compound; symmetry; case; method; minimum W–Si distance at maximum stress among atoms that are neighbors in the unstrained crystal [Å]; length of the longest original W–Si bond at the stress maximum [Å]; shortest interatomic distance d(Si–Si) at the highest stress for pairs that were neighbours before straining [Å]; max. Si-Si interatomic distance at max. stress (zero-strain neighbor list) [Å]
tungsten disilicide (WSi₂); I4/mmm, #139; C11b structure, in shear on (013) along [100], other stresses relaxed; r2SCAN meta-GGA; 2.48; 2.97; 2.44; 2.83